Calculated properties

Within r2SCAN+rVV10, Tl2SrPuS4 (P2/m) is found to have a S 3p orbital occupancy per atom of 4.7 and an occupied S 3p band center relative to the valence band maximum of -2.27 eV.
Within r2SCAN+U+rVV10, NaAgCoBr₄ (I4̄, tetragonal) is found to have an Ag 4d orbital occupancy per atom of 9.9, an occupied Ag 4d band center relative to the valence band maximum of -1.93 eV, a Co 3d orbital occupancy per atom of 7.3, an occupied Co 3d band center relative to the valence band maximum of -3.81 eV, a Br 4p orbital occupancy per atom of 5.6 and an occupied Br 4p band center relative to the valence band maximum of -2.22 eV.
Within DFT (r2SCAN), YbMnIrGe₂ (I4̄m2, tetragonal) is found to have an Yb 5d orbital occupancy per atom of 2.0, a centroid of the occupied Yb 5d PDOS (EF = 0) of -4.11 eV, an Yb 4f orbital occupancy per atom of 13.7, a centroid of the occupied Yb 4f PDOS (EF = 0) of -0.37 eV, a Mn 3d orbital occupancy per atom of 5.6 and a centroid of the occupied Mn 3d PDOS (EF = 0) of -2.87 eV.
Within DFT (r2SCAN), Mg₇In₄Sn (P3̄m1, trigonal) is found to have an In 5s orbital occupancy per atom of 1.5, a centroid of the occupied In 5s PDOS (EF = 0) of -5.11 eV, an In 5p orbital occupancy per atom of 2.7, a centroid of the occupied In 5p PDOS (EF = 0) of -2.91 eV, a Sn 5s orbital occupancy per atom of 1.7 and a centroid of the occupied Sn 5s PDOS (EF = 0) of -7.15 eV.